Compound; System; Theory; Remark; Quadrupole coupling C_Q of ²H [MHz]; Field-gradient asymmetry η
amorphous InGaZnO_x (In/Ga/Zn molar ratio 1/4/1); "H atom (neighbours Zn at 1.64 Å (which has 4 O), Zn at 1.78 Å (4 O); nearest O at 2.44 and 2.48 Å) at an O vacancy holding one H (charge -1; as H on metal; the missing O was bonded to 3 Ga and 1 Zn; nearest metals Ga at 1.5 Å, Ga at 1.8 Å, Zn at 2.2 Å, Ga at 2.4 Å and Zn at 3.4 Å)"; LAK on r2SCAN geometries; "such values missed their lab check, which had only other elements; a learned potential made the glass; it may ionize in a larger cell; metals trap two of the electrons, and in HSE06 such forms are almost never as stable as charge +1"; 0.048; 0.69
non-crystalline In-Ga oxide of metal composition In:Ga = 1:5; "H atom (neighbours Ga at 1.53 Å (which has 3 O); nearest O at 2.37 and 2.40 Å) at interstitial H (charge -1; as H on metal; nearest metals Ga at 1.5 Å, Ga at 2.7 Å, Ga at 2.8 Å, Ga at 2.9 Å and Ga at 3.1 Å)"; r²SCAN; "such values missed their lab check, which had only other elements; a learned potential made the glass; usually not the lowest form at this charge"; 0.081; 0.05
amorphous In-Zn oxide (In:Zn = 1:3); "H atom (neighbours Zn at 1.75 Å (which has 3 O), In at 1.87 Å (3 O); nearest O at 2.41 and 2.55 Å) at an O vacancy holding two H (charge 0; as two H on metals; the missing O was bonded to 3 In and 1 Zn; nearest metals In at 1.7 Å, Zn at 2.3 Å, In at 2.4 Å, In at 2.7 Å and In at 3.6 Å)"; HSE06 on r2SCAN geometries; "such values missed their lab check, which had only other elements; a learned potential made the glass"; 0.061; 0.30
amorphous In-Ga oxide (In:Ga = 3:1); "H atom (neighbours In at 1.86 Å (which has 5 O), In at 1.89 Å (5 O); nearest O at 2.26 and 2.58 Å) at an O vacancy with one H 3.2 Å away (charge -1; as H on metal; the missing O was bonded to 4 In; the metals nearest to the vacant site are In at 1.8 Å, In at 1.8 Å, In at 2.4 Å, In at 3.8 Å and In at 3.8 Å)"; LAK on r2SCAN geometries; "such values missed their lab check, which had only other elements; a learned potential made the glass; metals trap two of the electrons, and in HSE06 such forms are almost never as stable as charge +1"; 0.050; 0.41
non-crystalline In-Ga oxide of metal composition In:Ga = 2:1; "H atom (neighbours In at 1.96 Å (which has 6 O), In at 2.00 Å (5 O); nearest O at 2.65 and 2.67 Å) at interstitial H (charge -1; as H on metal; nearest metals In at 2.0 Å, In at 2.0 Å, Ga at 3.0 Å, Ga at 3.2 Å and In at 3.5 Å)"; HSE06 on r2SCAN geometries; "such values missed their lab check, which had only other elements; a learned potential made the glass; usually not the lowest form at this charge; includes a lasting rearrangement of the glass"; 0.036; 0.55
Ga2O3 (amorphous); "H atom (neighbours Ga at 1.58 Å (which has 3 O), Ga at 1.81 Å (4 O); nearest O at 2.23 and 2.63 Å) at an O vacancy holding one H (charge +1; as H on metal; the missing O was bonded to 3 Ga; nearest metals Ga at 1.7 Å, Ga at 1.9 Å, Ga at 2.3 Å, Ga at 3.0 Å and Ga at 3.7 Å)"; LAK on r2SCAN geometries; "such values missed their lab check, which had only other elements; a learned potential made the glass"; 0.098; 0.23
non-crystalline Ga-Zn oxide of metal composition Ga:Zn = 2:1; "H atom (of a hydroxyl; nearest O at 0.996 and 1.71 Å; its O has Ga at 1.85 Å (which has 4 O), Ga at 1.90 Å (4 O)) at interstitial H (charge -1; as a hydroxyl; nearest metals Ga at 2.4 Å, Ga at 2.4 Å, Ga at 2.6 Å, Ga at 2.9 Å and Ga at 3.0 Å)"; r²SCAN; "such values missed their lab check, which had only other elements; a learned potential made the glass; metals trap two of the electrons; includes a lasting rearrangement of the glass"; 0.200; 0.11
amorphous InGaZnO_x (In/Ga/Zn molar ratio 2/3/1); "H atom (of a hydroxyl; nearest O at 0.989 and 1.70 Å; its O has Ga at 1.96 Å (which has 5 O), Ga at 2.09 Å (5 O), In at 2.19 Å (6 O)) at interstitial H (charge +1; as a hydroxyl; nearest metals Ga at 2.6 Å, Ga at 2.6 Å, In at 2.7 Å, Zn at 2.8 Å and Ga at 2.8 Å)"; HSE06 on r2SCAN geometries; "such values missed their lab check, which had only other elements; a learned potential made the glass; includes a lasting rearrangement of the glass"; 0.217; 0.03